ZnSc2O4 [C2/m] by r2SCANh => εs 15.5
BaAl(BO₃)F₂ [P6̄2c, No. 190] by r2SCANh => εs 8.7